1. Cu₂Al₃, (0001)-oriented slab, around 10 angstroms thick, outermost aluminum swapped out for tin: DFT (PBEsol) average nearest-neighbour interatomic distance 2.513 angstrom, vertical height h between the lowest and highest atoms 9.188 angstrom, substituent–host nearest-neighbor distance in the film 2.735 angstrom
2. BN (space group F-43m): GW (G0W0@PBE) calculated E_gap 5.96 eV; vs observed: band gap = 6.4 eV (zincblende, 300 K, indirect)
3. Cd2Be2S3Te (space group P3m1), (11-20) surface, 3.9 Å film: DFT (PBE) specific surface energy -0.07 J m⁻²
4. orthorhombic Ge₂Si(001) surface (space group Cmcm), H-capped slab of thickness 9.9 Å: HSE06@PBE calculated E_gap 1.06 eV
5. trigonal Na₂LiGa₃S₃Se₃ (space group P31m): PET-OMAD-S (machine-learned potential) volume 19.3 A^3/atom
6. trigonal CdZn₅O₆ (space group P3m1), neutral vacancy on the cadmium sublattice (VCd), supercell size: 48 atoms: DFT (PBEsol) avg. 1NN radial relaxation around the defect (+ outward, − inward) 0.086 angstrom, maximum host-atom displacement 0.974 angstrom
7. tetragonal rutile vanadium(IV) oxide(100) surface, 11.5-Å-thick slab: rev-vdW-DF2 (remark: doubtful: it includes the strain energy of another functional's geometry) specific surface energy 0.85 J m⁻²
8. MgZnO2 (space group R-3m), (11-20) surface, 6.1 Å film: DFT (PBE) electron affinity χ 3.91 eV
9. trigonal Ti₂SnCN₂ (space group P3m1), neutral tin antisite on the titanium site (SnTi) (next to 6 N), supercell size: 24 atoms: DFT (PBEsol) near-Fermi-level density of states (DOS, window half-width ≈ 0.4 eV) 0.285 states/eV per atom
10. orthorhombic TaNbW₂S₈ (space group Pmm2): r2SCAN+D3(BJ) (remark: doubtful) near-Fermi-level density of states (DOS, window half-width ≈ 0.4 eV) 0.319 states/eV per atom
11. trigonal GaAl₂N₃(112̄0) surface (space group P3m1), 7.8-Å-thick slab: DFT (PBEsol) electron affinity χ 3.58 eV
12. monoclinic Sn₂InSbSe₅ (space group Cm): DFT (PBEsol) unit-cell parameter a 12.83 angstrom, lattice parameter b 5.826 angstrom, lattice constant c 9.090 angstrom, ρ_calc 5.960 g/cc, average nearest-neighbour interatomic distance 2.751 angstrom, avg. distance from Sb to its 6 NNs 2.895 angstrom
13. monoclinic Ge₄Si(100) surface (space group C2/m), H-capped slab of thickness 17.1 Å: HSE06@PBE calculated E_gap 1.33 eV; vs observed: bulk Ge0.8Si0.2 (alloy, Fd-3m): band gap = 0.86 eV (single crystal)
14. trigonal MgZnSe₂(112̄0) surface (space group P3m1), 6.1-Å-thick slab: HSE06@PBE electron affinity χ 3.15 eV
15. InGaAl2P4 (space group R3m), (11-20) surface, 3.9 Å film: DFT (PBE) ionization potential 5.98 eV
16. trigonal CaMg₂Bi₂(112̄0) surface (space group P3̄m1), 7.2-Å-thick slab: DFT (PBE) average nearest-neighbour interatomic distance 2.977 angstrom, z_max − z_min of the slab's atomic positions 5.250 angstrom, shortest interatomic contact 2.900 angstrom
17. rhombohedral Zr₃Si₃N₈ (space group R3), neutral vacancy on the nitrogen sublattice (VN) (next to 2 Si), supercell size: 28 atoms: r2SCAN meta-GGA cell spin magnetic moment 0.999 Bohr magnetons, maximum site-projected spin moment 0.106 Bohr magnetons
18. tetragonal Ga₃SbS₄(100) surface (space group I4/mmm), 13.7-Å-thick slab: DFT-LDA WF 4.55 eV
19. trigonal La₃YO₆(112̄0) surface (space group P3m1), 5.8-Å-thick slab: DFT (PBE) electron affinity χ 1.15 eV
20. monoclinic HfTiMo₂Si₄ (space group C2/m): PET-OMAD-S (machine-learned potential) volume 15.1 A^3/atom
21. MoCo (space group P4/mmm): AM05 mean Fermi velocity ⟨vF⟩ 5.287 10⁵ m/s
22. Bi2InSbTe6, neutral Bi vacancy (site 1 of 2) in a sheet, 20-atom cell, from the pure elements: DFT-LDA (remark: doubtful: it includes the strain energy of another functional's geometry) E_f 1.95 eV
23. NaLaO2 (space group I41/amd), (001) surface, 11.4 Å film: HSE06@PBE calculated lowest direct bandgap 3.280 eV
24. InGaAlP3 (space group Cm), (010) surface, 3.9 Å film: DFT (PBEsol) calculated E_gap 1.90 eV
25. ScAlO3 (space group Cm), Ti substituting for Sc (4-fold site), 16.7% Ti: DFT (PBE) calculated widest band gap in the vicinity of the Fermi level 2.900 eV, calculated energy gap between occupied and unoccupied states 0.617 eV
26. cubic Pb₃SiGe₄ (space group P4̄3m): DFT (PBE) ρ_calc 6.509 g/cc, average nearest-neighbour interatomic distance 2.598 angstrom, unit-cell parameter a 6.213 angstrom, avg. distance from Si to its 4 NNs 2.502 angstrom, avg. distance from Pb to its 4 NNs 2.759 angstrom
27. cubic MoAl₁₂ (space group Im3̄), neutral molybdenum antisite on the aluminum site (MoAl), supercell size: 26 atoms: DFT-LDA near-Fermi-level density of states (DOS, window half-width ≈ 0.4 eV) 0.401 states/eV per atom
28. triclinic Si₃C (space group P1̄), oxygen substituting for carbon (OC), 1 in every 8 substituted: DFT (PBE) near-Fermi-level density of states (DOS, window half-width ≈ 0.4 eV) 0.119 states/eV per atom
29. rhombohedral TlGaGe₂Te₂ (space group R3m), neutral vacancy on the tellurium sublattice (VTe) (next to 3 Tl), supercell size: 24 atoms, reference: pure elements: PET-OMat-S+D3(BJ) (machine-learned potential) E_f 0.75 eV
30. monoclinic InGa₂Al₂N₅ (space group Cm), neutral vacancy on the gallium sublattice (VGa) (site 2 of 2), supercell size: 30 atoms, reference: pure elements: DFT (PBEsol) E_f 7.46 eV
31. trigonal Cd₂ZnSTe₂ (space group P3m1): PET-MAD-S 1.6 (machine-learned potential) formation enthalpy -0.63 eV atom⁻¹
32. cubic LuYOsAg(110) surface (space group F4̄3m), 7.2-Å-thick slab: DFT (PBEsol) near-Fermi-level density of states (DOS, window half-width ≈ 0.2 eV) 0.751 states/eV per atom